Computed values

Crystal; Case; Method; Remark; Result
4H-carborundum; F_C-Sc_Si, 4H polytype, charge +2, on the C site with 4 Si at 1.88 to 1.90 Å and the Si site with 4 C at 1.88 to 1.89 Å, atom: C with 3 Si at 1.83 to 1.84 Å and 1 Sc at 2.08 Å, 2.1 Å from the defect; PBEsol ΔSCF on r²SCAN geometries; such values missed their lab check; "core-level C 1s binding-energy shift (relative to the same site in the perfect crystal) -0.19 eV; core-level C 1s binding-energy shift (relative to the mean over C's sites in the perfect crystal) -0.22 eV"
reaction Ru(C2H5)Cp(CO)2* + O* → Ru(C2H5)Cp(CO)* + CO2* on Ru(10-15) precovered with 5.9 O per nm²; 1.69 nm² cell; harmonic transition-state theory on RPBE//rev-vdW-DF2; "the layer rearranges into a higher form than its reference, and a lower one may exist; the barrier may be far too high, as the path may not begin at the reactant's lowest pose; the search may have missed a lower arrangement of the layer; the barrier may be too low, as DFT didn't follow the whole path; DFT didn't follow the whole path; may be too fast, as any rise to the separated fragments isn't counted"; "log10 of the forward rate constant in s⁻¹ (200 °C, per site at unit coverages) -3.7; log10 of the forward rate constant in s⁻¹ (300 °C, per site at unit coverages) -0.8; log10 of the forward rate constant in s⁻¹ (400 °C, per site at unit coverages) 1.2"
Hf-doped MgZnO₂ (Pmc2₁) with 3.12% of the Zn sites replaced by Hf (6.6×10²⁰ cm⁻³); ordered alloy, periodic array of neutral dopants, at the undoped r2SCAN lattice, no spin-orbit coupling; TASK on r²SCAN geometries; "not checked against measurements; the conduction band edge is ill-defined"; "shift on doping of the lowest level into which the conduction band edge splits -0.449 eV; spectral weight of the lowest level into which the conduction band edge splits 56 %; shift on doping of the second-lowest level into which the conduction band edge splits 0.482 eV; spectral weight of the second-lowest level into which the conduction band edge splits 41 %"
In-Ga-Zn oxide (amorphous, 4:2:3 metal atomic ratio); "O atom (neighbours Zn at 1.91 Å (which has 4 O), Zn at 1.94 Å (4 O), In at 2.01 Å (5 O); 3.25 Å from the defect) at an O vacancy (charge +2; the missing O was bonded to 1 In, 1 Ga and 1 Zn; nearest metals Zn at 2.2 Å, In at 2.2 Å, Ga at 2.3 Å, Zn at 3.3 Å and In at 3.4 Å), 1 eV broadening, energy scale calibrated to ZnO's measured peak"; r²SCAN with a full core hole; "not checked against measurements; a learned potential made the glass"; "peak cross-section of the O K-edge absorption (1st of 3 peaks) 0.80 Mb; peak cross-section of the O K-edge absorption (2nd of 3 peaks) 0.94 Mb; peak cross-section of the O K-edge absorption (3rd of 3 peaks) 0.67 Mb"